First-principles data

formula  symmetry  case  method  mean S–neighbor distance (6 nearest neighbors) [Å]
CaCe3Se2S2  Pmm2, #25  2 + 2 superlattice  PBEsol  2.848
MgPb2SnS4  C2/m, #12  -  HSE06  2.885